Calculated properties

CuLiPd6Pt4 in I4/mmm by vdW-DF2 => average volume per atom 16.5 Å³/atom
InIrZrMg in F-43m, (001)-plane biaxial strain: +1.5% by DFT (r2SCAN) => average volume per atom 18.1 Å³/atom